DFT results

1. galena (lead(II) sulfide) [Fm-3m], (001) slab, 18.1 Å film: r2SCAN+rVV10 electron affinity 3.20 eV; vs experiment: PbS (Fm-3m): electron affinity 4.6 eV (300 K)
2. NaAuO2 (sodium aurate) [C2/m], (100) slab, 11.9 Å film: PBE+D4 calculated lowest direct bandgap 1.286 eV
3. Ga-jadeite (NaGaSi2O6): HSE06@PBE calculated width of the largest electronic gap close to EF 5.948 eV, calculated E_LUMO − E_HOMO 5.948 eV
4. Ga4Se3S [Imm2], V_Ga^0 (site 1 of 4), 32-atom cell: optB88-vdW (remark: doubtful: the moment doesn't fit the electron count, so bands are partly filled on this k-mesh) total magnetic moment per cell 0.578 μ_B, max. atomic spin moment ms 0.194 μ_B
5. SrCdSi3 [I4mm], (100) surface, 7.0 Å film: r2SCAN+D4 (remark: doubtful) N(E) within ~0.2 eV of EF 0.340 states/eV per atom
6. In2SeS [P-6m2], Sb_Se, 12.5% Sb: PBE+D3(BJ) lattice constant a 3.944 angstrom, relative variation of the volume per atom 1.351 %
7. TaNbCN(11-20) [R3m], 9.4 Å film: RPBE calculated E_gap 0.00 eV
8. Al2AsSb [R3m], (11-20) surface, 8.5 Å film: LAK calculated lowest direct bandgap 1.718 eV